Computed values

Ga on Al's site next to Li on Al's site in wurtzite AlN [P63mc] (charge +1, spin 3/2, about Cs symmetry, nucleus: N with 2 Al at 1.89 Å, 1 Ga at 1.96 Å and 1 Li at 2.08 Å, 3.48 Å from the atom with the most spin) was studied in r²SCAN on HSE06 geometries, where its quadrupolar coupling constant CQ for nitrogen-14 equals 4.43 MHz and its atomic spin population (Voronoi partitioning) equals 0.649 electrons.
Within DFT-r2SCAN, an O atom (neighbours Zn at 1.99 Å (which has 4 O), Zn at 2.00 Å (4 O), Zn at 2.06 Å (4 O), In at 2.20 Å (4 O); 2.74 Å from the defect) at an O vacancy (charge +2; the missing O was bonded to 1 In and 3 Zn; nearest metals Zn at 2.3 Å, Zn at 2.3 Å, Zn at 2.5 Å, In at 2.5 Å and Zn at 3.1 Å) in amorphous In-Zn-O with In:Zn = 1:3 (remark: not checked against measurements; a learned potential made the glass; includes a lasting rearrangement of the glass; without the cell's charged background, about 0.2 eV higher per unit of positive charge; with the core hole its sign may differ) is found to have an initial-state O 1s core-level binding energy shift relative to the O average in the defect-free film of 0.52 eV and an initial-state ΔBE(O 1s) vs. the same atom without the defect of 0.46 eV.
cleavage of fluorine from surface-bound AlCl2F, with AlCl2 and F both staying adsorbed, on NiAl(100) terminated by aluminum was studied in r²SCAN+rVV10//rev-vdW-DF2 (remark: this method puts whole depositions too far uphill), where its reaction energy with each species adsorbed separately equals 0.21 eV.
Within RPBE//rev-vdW-DF2, H2O on F-precovered Mo(321) (10.8 F/nm²) (1.11 nm² of surface per periodic cell) (remark: the same calculation in rev-vdW-DF2 missed its lab check on clean surfaces; it binds differently on the clean surface) is found to have a change in adsorbate binding energy from the clean surface (positive = weakened, negative = strengthened) of 0.50 eV.